Simulation summary

Crystal, Symmetry, Theory, Result
LaCr2Th2N6 (lanthanum chromium thorium nitride), "I4/mmm, #139", DFT-PBEsol, total magnetic moment per atom 0.0 μB per atom
FeTi(BO3)2, "P2/c, #13", r²SCAN+U, atomic volume 9 Å³ per atom